Computed values

Formula & Space group & System & expt. & Theory & Result \\
\hline
Y$_4$PdPtAl$_2$ & Pmm2, #25 & 2 + 2 superlattice & - & r²SCAN+rVV10 & density of states N(E) averaged over approximately E$_F$ ± 0.4 eV 0.840 states/eV per atom \\
Hf3Zr3MnInBi & P3 & 2 + 2 superlattice & - & revTPSS & density of states N(E) averaged over approximately E$_F$ ± 0.4 eV 1.013 states/eV per atom \\
In$_3$Ga$_3$As$_2$Sb$_4$ & C222, #21 & 2 + 2 superlattice & - & HSE06 & density of states N(E) averaged over approximately E$_F$ ± 0.4 eV 0.354 states/eV per atom \\
Zr2Ti2TeSSe6 & Pm & 1 + 1 superlattice & - & r²SCAN+D3(BJ) & density of states N(E) averaged over approximately E$_F$ ± 0.4 eV 0.338 states/eV per atom \\
ordered In$_2$Se$_{0.5}$S$_{0.5}$ & R$\bar{3}$m, #166 & 2 + 2 superlattice & - & r²SCAN & density of states N(E) averaged over approximately E$_F$ ± 0.4 eV 0.305 states/eV per atom \\
LiPdCu$_6$ & P4/mmm, #123 & 1 + 1 superlattice & - & r²SCAN+SOC & density of states N(E) averaged over approximately E$_F$ ± 0.4 eV 0.264 states/eV per atom \\
Ni$_6$MnBi & Fm$\bar{3}$m, #225 & 1 + 1 superlattice & - & optPBE-vdW & density of states N(E) averaged over approximately E$_F$ ± 0.4 eV 0.909 states/eV per atom; spin polarization ratio near the Fermi energy 5.33 %; largest single-site spin moment (m$_{max}$) 3.410 μB \\
CuNi & P$\bar{3}$m1, #164 & 2 + 2 superlattice & - & PBEsol & density of states N(E) averaged over approximately E$_F$ ± 0.4 eV 1.136 states/eV per atom; spin polarization ratio near the Fermi energy -35.80 %; largest single-site spin moment (m$_{max}$) 0.382 μB \\
InAu$_2$Bi & Amm2, #38 & - & - & r²SCAN+D4 & density of states N(E) averaged over approximately E$_F$ ± 0.4 eV 0.373 states/eV per atom \\
Cu$_4$Ge$_2$Se$_3$S$_3$ & Pmm2, #25 & 1 + 1 superlattice & - & SCAN & density of states N(E) averaged over approximately E$_F$ ± 0.4 eV 0.160 states/eV per atom \\
SrMg$_2$CuIn & I4mm, #107 & - & - & PBEsol & density of states N(E) averaged over approximately E$_F$ ± 0.4 eV 0.603 states/eV per atom \\
Hg$_4$SrBiAs & R3m, #160 & 1 + 1 superlattice & - & MS-B86bl & density of states N(E) averaged over approximately E$_F$ ± 0.4 eV 0.336 states/eV per atom \\
RhPt$_2$Ga$_2$ & Cmmm, #65 & - & - & WC & density of states N(E) averaged over approximately E$_F$ ± 0.4 eV 0.316 states/eV per atom \\
TiTa & Pmmn, #59 & - & - & r²SCAN & density of states N(E) averaged over approximately E$_F$ ± 0.4 eV 1.317 states/eV per atom \\
ZrTiMn$_2$Co$_2$ & Imm2, #44 & 1 + 1 superlattice & - & LDA (VWN) & density of states N(E) averaged over approximately E$_F$ ± 0.4 eV 1.305 states/eV per atom; spin polarization ratio near the Fermi energy -2.62 %; largest single-site spin moment (m$_{max}$) 0.423 μB \\
bct tin & I4/mmm, #139 & - & Sn (I41/amd): Young's modulus = 55 GPa (298 K); Sn (β, I41/amd): shear modulus = 18.4 GPa (293 K) & PBEsol & density of states N(E) averaged over approximately E$_F$ ± 0.4 eV 0.539 states/eV per atom; G$_{Hill}$ 12.59 GPa; polycrystalline Young's modulus (Hill) 35.11 GPa; C$_{11}$ 59.86 GPa; C$_{12}$ 49.69 GPa; C$_{13}$ 52.63 GPa \\